Computed values

Calculations on MoO₂Br₂(a) → MoOBr₂(a) + O(a) on the Mo(110) surface with a preadsorbed bromine density of 3.6 atoms/nm² (1.12 nm² cell) with harmonic transition-state theory on rev-vdW-DF2 (remark: this method missed its lab check on clean surfaces' barriers; the layer rearranges into a higher form than its reference, and a lower one may exist; may be too fast, as any rise to the separated fragments isn't counted) yield a log₁₀ of the reaction probability per gas-surface collision at 300 °C, without blocking by the layer of 0.0.